Crystal & Symmetry & Case & Functional & Remark & Result \\
\hline
ordered ZnSe$_{0.5}$Te$_{0.5}$ & Cm & neutral tellurium vacancy ($\mathrm{V_{Te}}$) (site 1 of 3), 36 atoms per supercell, pure elements as reference & PBEsol+D3(BJ) & doubtful: it includes the strain energy of another functional's geometry & defect formation energy 2.96 eV \\
ordered Hf$_{0.5}$Ti$_{0.5}$SiO$_{4}$ & C222 & neutral hafnium vacancy ($\mathrm{V_{Hf}}$), 48 atoms per supercell & DFT-HSE06 & - & mean outward shift of the defect site's first shell of neighbours 0.231 Å; largest shift of a host atom 0.563 Å \\
ScSbSe & P4/nmm & - & DFT-PBEsol & - & bulk modulus 61 GPa \\
BaSrGeO$_{4}$ & P2$_{1}$/m & neutral barium self-interstitial ($\mathrm{Ba_{i}}$), 28 atoms per supercell, pure elements as reference & DFT-r2SCAN & - & defect formation energy 1.03 eV \\
Mn$_{3}$Fe$_{4}$ (100) surface & C2/m & t$_{film}$ = 8.0 Å & PBEsol+DMFT & - & largest lasting moment of a d shell in the paramagnet 3.376 μB; largest instantaneous moment of a d shell 3.573 μB \\
SrAu$_{3}$In$_{3}$ & Pmmn & neutral gold vacancy ($\mathrm{V_{Au}}$) (7-fold site), 28 atoms per supercell, pure elements as reference & PET-OMAD-S (machine-learned potential) & - & defect formation energy 1.17 eV \\
BaAs$_{2}$ & Pc & phosphorus substitutional on arsenic ($\mathrm{P_{As}}$) (site 4 of 6), 1-in-24 replacement & DFT-r2SCAN & - & calculated widest gap near the Fermi level 0.604 eV; calculated gap between filled and empty levels 0.604 eV \\
MnFe$_{2}$CoPt$_{2}$ (110) surface & P4mm & t$_{film}$ = 3.7 Å & DFT-PBEsol & - & density of states within about 0.2 eV of the Fermi level 1.116 states/eV per atom; spin polarisation near the Fermi level -41.67 %; largest spin moment on one atom 3.551 μB \\